First-principles data

Formula, Case, Theory, Remark, Average initial-state O 1s core-level binding energy shift relative to the same atoms in the defect-free structure [eV]
amorphous InGaZnO4 (cooled at 3 K/ps), "16 non-hydroxyl O atoms (those within 4 Å of the defect) at interstitial H (charge +1; as a hydroxyl; nearest metals Ga at 2.3 Å, In at 2.5 Å, In at 2.8 Å, In at 3.1 Å and Zn at 3.2 Å)", r2SCAN, "not checked against measurements; a learned potential made the glass; without the cell's charged background, about 0.2 eV higher per unit of positive charge", 0.09